With PBEsol, we obtain for Sc4InYN6 (C2/m) a static dielectric constant of 52.

Calculations on LiBa4AuC2O10 (I-42m) with r2SCAN yield a static dielectric constant of 15.

Calculations on In5P4Sb (I-4m2) with PET-OMat-S (machine-learned potential) (remark: without LO-TO splitting) yield a highest zone-center phonon of 300 cm-1.

With PBEsol, we obtain for KB2TaO6 (No. 148) a formation energy of -2.6 eV/atom.

Calculations on YPd5Sb (P4/mmm) with PBEsol (remark: without LO-TO splitting) yield a highest zone-center phonon of 216 cm-1.

With r2SCAN, we obtain for CuHf3N4 (No. 221) a volume of 11 Å³/atom.

With r2SCAN, we obtain for Ba2IrZnN (P4/mmm) (-2% uniaxial strain along [110]) a lattice constant a of 5.788 Å, a lattice constant c of 3.771 Å, a density of 7.184 g/cm³, a mean distance to the nearest neighbour of 2.603 Å, a shortest distance from Ba to its first shell of neighbours of 2.894 Å and a longest distance from Ba to its first shell of neighbours of 2.894 Å.

Calculations on BaZnGa3 (No. 119) with optB86b-vdW yield a formation energy of -0.4 eV/atom.